Task: estimate the scalar-relativistic r2SCAN result for an isolated neutral Tc–Te atom pair (lowest-energy state found, ratio of the interatomic potential to the unscreened nuclear repulsion) (remark: not checked against measurements).
Answer: ratio of the interatomic potential to the unscreened nuclear Coulomb repulsion at 0.8 Å 0.0156, ratio of the interatomic potential to the unscreened nuclear Coulomb repulsion at 0.9 Å 0.0111 and ratio of the interatomic potential to the unscreened nuclear Coulomb repulsion at 1 Å 0.00802

Q: What does r2SCAN with semicore states give for an O atom (bonded to 1 Ga and 2 Zn at 1.85 to 1.97 Å) in InGaZnO4 in a low-density amorphous state at 5.53 g/cm³ (defect-free quenched configuration #3) (remark: such values missed their lab check; a learned potential made the glass)?
A: The C_Q(¹⁷O) is 4.89 MHz.

Task: estimate the r2SCAN-D4//ωB97X-D3(BJ) result for the gas-phase dissociative electron attachment e⁻ + TeH(vinyl) → Te(vinyl) + H⁻ (remark: not checked against measurements).
Answer: thermochemical threshold at 0 K 1.92 eV

Q: What does r2SCAN-D4/SMD//B3LYP-D4 give for the aqueous cleavage of the Si-N bond of Si(NH2)2F-NHSiH3 (a cluster model of silicon nitride) by water (4 further explicit waters, in pure water, associative path) (remark: this method missed its lab check; in ωB97M-V/SMD it lies below a neighboring minimum, so is no barrier from that side)?
A: The relative Gibbs energy of TS2 (hydrogen transfer, 25 °C, separated reactants as zero) is 35.6 kJ mol⁻¹, the TS3 Gibbs energy vs. free reactants (2 H transfers, 25 °C) is 28.7 kJ mol⁻¹ and the Gibbs free energy of TS5 (H transfer) relative to the separated reactants at 25 °C is 7.2 kJ mol⁻¹.

Q: What does r2SCAN+rVV10 give for Cu_2/(2×1)-O/W(110) (θ_O = 0.5 ML, O at 3-fold hollow sites) (minimum-energy surface-parallel geometry)?
A: The shortest Cu-Cu bond length in the cluster is 2.49 Å, the distance to the nearest surface W atom is 2.48 Å, the Bader charge transfer from the cluster to the support (positive when the cluster loses electrons) is -0.09 e, the total Hirshfeld spin moment of the cluster is 0.0 Bohr magnetons and the adhesion energy relative to the free cluster frozen in its supported geometry (positive = bound) is 4.79 eV.

Task: estimate the RPBE result for a single Cu adatom on Ta(110) with Mo in a quarter of its top layer (remark: not checked against measurements; the added element's arrangement is assumed).
Answer: lowest-barrier direction's hop activation energy 0.356 eV

Q: What does PBEsol ΔSCF on r2SCAN+rVV10 geometries give for a Cl atom (in Cl2Hf; bonded to Hf; one of 2 alike) of the adsorbed product of the step O-H* + O-HfCl3* → (O)2HfCl2* + HCl (earlier: HfCl4 binds at O-H and loses Cl as HCl) on low-cristobalite SiO2 (101) facet terminated by single silanols at 4.9/nm² (adsorbate coverage of 0.61 per nm²) (remark: its lab check passed, but had no case like this; the product may have lower forms)?
A: The Cl 2p3/2 XPS binding energy referred to the vacuum level of the surface before adsorption and calibrated to a single measured peak is 205.15 eV.

Q: What does rev-vdW-DF2 give for the elementary step SiH2F2* + * → SiH2F* + F* on Mo(110) (remark: not checked against measurements)?
A: The ΔEr (each adsorbed species calculated separately) is 0.02 eV.

Task: estimate the DFT (PBEsol) result for the Ni-for-Al substitution at the coincidence-type interphase boundary between (110)-oriented NiAl and (0001)-oriented Ru (one antisite per 0.93 nm² of interface, 8:15 surface-cell match, rotation angle 30°, Ru under -0.2% and -2.2% in-plane strain) (remark: not checked against measurements; an idealized interface, with no sites tried inside the Ru).
Answer: lowest segregation energy, referenced to a substitutional site in bulk NiAl (negative values favour segregation) -0.21 eV

Task: estimate the hybrid DFT (HSE06) result for Au on Si's site next to B on Si's site in diamond cubic Si (space group Fd-3m) (charge +1, spin 1/2, about C3v symmetry, nucleus: Si with 4 Si at 2.35 to 2.36 Å, 5.74 Å from the atom with the most spin, mean of 3 alike) (remark: sensitive to the k-mesh; the isotropic part lacks core polarization).
Answer: ²⁹Si A-tensor principal component of least magnitude -3.75 MHz, median-magnitude eigenvalue of A(²⁹Si) -3.97 MHz and largest-magnitude principal value of the ²⁹Si hyperfine tensor -8.75 MHz

Task: estimate the PBE0-D3(BJ)//ωB97X-D3(BJ) result for the gas-phase dissociative electron attachment e⁻ + TeH(iPr) → TeH⁻ + iPr (remark: not checked against measurements).
Answer: thermochemical threshold at 0 K 0.01 eV

Q: What does PBEsol ΔSCF on r2SCAN+rVV10 geometries give for a C atom (in C5H9O2; bonded to 2 C and O) of reacted acetylacetone (enol) (turned into C5H9O2 (with H from the slab, on Si)) on Si0.5Ge0.5(100)(2×1) surface with one hydrogen atom bonded to each end of every dimer (adsorbate coverage of 0.82 per nm²) (remark: one random arrangement of the alloy; other products may be lower)?
A: The C 1s XPS binding energy referred to the vacuum level of the surface before adsorption and calibrated to a single measured peak is 290.66 eV.

Q: What does r2SCAN+rVV10//rev-vdW-DF2 give for CH3CNC adsorbed on Ru(0001) (remark: the same calculation in rev-vdW-DF2 missed its lab check)?
A: The E_form (ref. CH4(g), NH3(g), H2(g)) is 3.67 eV.

Q: What does PBEsol (partly with r2SCAN force constants) + T-matrix and Boltzmann transport give for an O_{C} center in zincblende SiC (charge state +1, 1 unpaired electron, free-carrier scattering neglected) (remark: the same calculation in r2SCAN missed its lab check on dopants that give free carriers; the defect's scattering is probably a little low; leaves out scattering by the defect's spin or reorientation)?
A: The lattice thermal conductivity (LTC) with 1 × 10^17 defects/cm^3 at room temperature is 481 W/(m K), the κL at room temperature with 1 × 10¹⁸ defects/cm³ is 470 W/(m K), the κL at room temperature with 1 × 10¹⁹ defects/cm³ is 410 W/(m K), the lattice contribution to the thermal conductivity at room temperature with 1 × 10²⁰ defects per cm³ is 259 W/(m K) and the lattice thermal conductivity at room temperature for a defect concentration of 1 × 10²¹ cm⁻³ is 115 W/(m K).

Q: What does harmonic transition-state theory on optB88-vdW//rev-vdW-DF2 give for the reaction CH2CHCHC* → CHCHCHC* + H* on Rh(211) (remark: the same calculation in rev-vdW-DF2 missed its lab check on barriers)?
A: The log10 of the forward rate coefficient in s⁻¹ at 200 °C is 6.7, the log10 of the forward rate coefficient in s⁻¹ at 300 °C is 7.8, the log10 of the forward rate coefficient in s⁻¹ at 400 °C is 8.6 and the log₁₀(k_−1/s⁻¹), reverse step, per site with θ = 1 for each reacting adsorbate, T = 300 °C is 7.2.

Task: estimate the ωB97M-V/SMD//B3LYP-D4 with no outer waters result for the aqueous species In(C7H6N2)(OH)(H2O)4²⁺ (octahedral, singlet, ligand bound by 1 ring N, protonated at ring N; ligand, in any protonation state: benzimidazole).
Answer: intrinsic atomic orbital partial charge on indium 1.62 e, intrinsic atomic orbital charge on the benzimidazole ligand 0.32 e, intrinsic atomic orbital (IAO) charge of the hydroxo ligand -0.61 e, mean IAO fragment charge per aquo ligand 0.17 e and max q_IAO(H) 0.440 e